{"compound": "Mg4Ag3", "space_group": "I4/mmm", "method": "TPSS", "DOS near EF (about ±0.2 eV) [states/eV per atom]": 0.275}
{"compound": "Rh₅Cu₂", "space_group": "Immm, no. 71", "system": "uniaxially strained by +2.4% along [001]", "method": "DFT (PBEsol)", "remark": "doubtful: the average over energy may be far from the value at the Fermi level itself, and can even change the other way", "DOS near EF (about ±0.2 eV) [states/eV per atom]": 1.295}
{"compound": "LaIn₃", "space_group": "Pm3̄m, no. 221", "system": "lattice parameters set to CaIn₃ values", "method": "DFT (PBEsol)", "remark": "doubtful", "DOS near EF (about ±0.2 eV) [states/eV per atom]": 0.600, "average Fermi velocity [10⁵ m/s]": 4.488}
{"compound": "Ti₆AlSn", "space_group": "Pmm2, no. 25", "method": "OFR2", "DOS near EF (about ±0.2 eV) [states/eV per atom]": 0.934}
{"compound": "Cd₃Se₂Te", "space_group": "P3̄m1, no. 164", "method": "MVS", "DOS near EF (about ±0.2 eV) [states/eV per atom]": 0.103}
{"compound": "L12 Fe₃Ga", "space_group": "Pm3̄m, no. 221", "method": "AM05+SOC", "DOS near EF (about ±0.2 eV) [states/eV per atom]": 0.504, "highest spin moment of any atom [μ_B]": 2.353, "max. abs. orbital moment on a single atom [μ_B]": 0.066, "experiment": "Fe3Ga (Fm-3m): ordered moment = 2.18 μB (for Fe, 298 K, site D)"}
{"compound": "V2Si", "space_group": "I4/mcm", "method": "v2-sregTM", "DOS near EF (about ±0.2 eV) [states/eV per atom]": 1.071}
{"compound": "Ti3SnN", "space_group": "Cmcm", "method": "DFT (LDA)", "DOS near EF (about ±0.2 eV) [states/eV per atom]": 0.621}
{"compound": "Ag₅Pd₃Al", "space_group": "Imm2, no. 44", "system": "+1.2% (010) biaxial strain", "method": "DFT (PBEsol)", "DOS near EF (about ±0.2 eV) [states/eV per atom]": 0.309, "elastic strain energy [meV atom⁻¹]": 2.615, "mean biaxial stress (tension positive) [GPa]": 2.363}
{"compound": "HfSn₂Te₆", "space_group": "C2/m, no. 12", "method": "r2SCAN+rVV10", "remark": "doubtful", "DOS near EF (about ±0.2 eV) [states/eV per atom]": 0.420}
{"compound": "TaPtSe₂Te₂", "space_group": "P3̄m1, no. 164", "method": "PBEsol+SOC", "DOS near EF (about ±0.2 eV) [states/eV per atom]": 0.452}
{"compound": "LiScRhPt", "space_group": "F4̄3m, no. 216", "system": "lattice parameters set to MgScRhPt values", "method": "DFT (PBEsol)", "DOS near EF (about ±0.2 eV) [states/eV per atom]": 0.338, "average Fermi velocity [10⁵ m/s]": 7.596, "G_Hill [GPa]": 35.40, "isotropic Young's modulus in the Voigt–Reuss–Hill (VRH) scheme [GPa]": 94.42, "second-order elastic constant C11 [GPa]": 123.6, "second-order elastic constant C12 [GPa]": 79.89}